Calculated properties

gaseous ZnCl(OEt), name: chloro(ethoxo)zinc | G0W0@ωB97X-D3(BJ)//ωB97X-D3(BJ) (remark: not checked against measurements) | binding energy of occupied level 8 (counted from the highest, with levels of like energy grouped) 16.3 eV | binding energy of occupied level 9 (counted from the highest, with levels of like energy grouped) 18.2 eV | binding energy of occupied level 10 (counted from the highest, with levels of like energy grouped) 18.2 eV | binding energy of occupied level 11 (counted from the highest, with levels of like energy grouped) 20.7 eV | binding energy of occupied level 12 (counted from the highest, with levels of like energy grouped) 24.3 eV | binding energy of occupied level 13 (counted from the highest, with levels of like energy grouped) 24.7 eV
gaseous GaMe3(OMe2), name: (dimethyl ether)trimethylgallium | G0W0@ωB97X-D3(BJ)//ωB97X-D3(BJ) (remark: not checked against measurements) | binding energy of occupied level 8 (counted from the highest, with levels of like energy grouped) 15.0 eV | binding energy of occupied level 9 (counted from the highest, with levels of like energy grouped) 17.2 eV | binding energy of occupied level 10 (counted from the highest, with levels of like energy grouped) 17.3 eV | binding energy of occupied level 11 (counted from the highest, with levels of like energy grouped) 21.1 eV | binding energy of occupied level 12 (counted from the highest, with levels of like energy grouped) 21.7 eV | binding energy of occupied level 13 (counted from the highest, with levels of like energy grouped) 22.0 eV